Calculations on Sc3HfZr2Ir6 in Cmmm with PET-OMat-S (machine-learned potential) yield a G_VRH of 64.16 GPa, a VRH Young's modulus of 170.6 GPa, a maximum phonon frequency at Γ (simulation cell) of 278.9 cm⁻¹, an excess enthalpy over a mechanical mixture of P4/mmm ScHfIr2 and P4/mmm ScZrIr2 of 1.961 meV atom⁻¹, a Poisson's ratio (Voigt–Reuss–Hill average) of 0.329 and a longitudinal sound velocity vl (polycrystalline) of 4.388 km/s.
Calculations on the (110) facet of HfFeB4 in Cmmm (11.1 Å slab) with GAM yield a near-Fermi-level density of states (DOS, window half-width ≈ 0.2 eV) of 0.450 states/eV per atom.
With HSE12, we obtain for a Cl_C center (site 4 of 4) in Ta2TiC3 in P-3m1 (1-in-24 replacement) a near-Fermi-level density of states (DOS, window half-width ≈ 0.4 eV) of 0.172 states/eV per atom.
With r2SCAN+rVV10, we obtain for ZrRuCo2B in P4/mmm a near-Fermi-level density of states (DOS, window half-width ≈ 0.4 eV) of 0.369 states/eV per atom, a near-EF spin polarization of -38.24 % and a largest on-site spin moment of 0.760 μB.
With BEEF-vdW, we obtain for Ir2Rh3Pt2 in C2/m a near-Fermi-level density of states (DOS, window half-width ≈ 0.4 eV) of 1.477 states/eV per atom.
Calculations on a Sn_Al center (13-fold site) in Zr5Al4 in P63/mcm (1-in-16 replacement) with r2SCAN yield a near-Fermi-level density of states (DOS, window half-width ≈ 0.4 eV) of 0.804 states/eV per atom.
With r2SCAN, we obtain for a (100) slab of InBiS2 (around 12 Å in thickness, indices relative to the ordered structure's axes) (remark: doubtful) a work function Φ of 4.51 eV.
With LDA, we obtain for SnTe3 in P4/nmm (remark: doubtful: it includes the strain energy of another functional's geometry) a formation energy of -0.12 eV atom⁻¹.
With HSE06, we obtain for InAl2P2As in I-4m2 an a-axis length of 4.015 Å, a c-axis length of 17.07 Å, a ρ of 3.690 g/cc, a ⟨dNN⟩ of 2.427 Å and a minimum nearest-neighbour distance of 2.392 Å.
With r2SCAN, we obtain for Ga substituting for Hg in Cd3HgS4 in Pm (1 in 4) an a-axis length of 6.772 Å, a b-axis lattice constant of 4.178 Å, a c-axis length of 7.187 Å, a mean dopant–neighbour distance over the 4 closest atoms of 2.320 Å and an atomic volume change ΔΩ/Ω0 of -0.525 %.
Calculations on the (100) surface of Ru3CoAl4 in I4/mmm (6.2 Å film) with HSE06 (remark: doubtful: it includes the strain energy of another functional's geometry) yield a surface formation energy of 2.08 J/m^2.
With PBEsol, we obtain for the (001) facet of Mg3Pd3Ga2 in Cmcm (19.6 Å slab) a work function Φ of 4.44 eV.